DFT results

crystal, system, theory, remark, shortest distance from the molecule's In to an inhibitor's C [Å], height of the precursor's In above the undisturbed layer's top heavy atom [Å], net Bader charge of the adsorbed molecule [e]
OH-terminated amorphous Al2O3 (7.2 OH nm⁻²), "trimethylindium adsorbed on a full inhibitor layer of aniline (bound by aniline + OH* → C6H6N* + H2O; 4.5 per nm²), 1.11 nm² cell", r2SCAN+rVV10, one patch of a glass that a learned potential made; the slab has a lower form, 3.00, 2.4, -0.03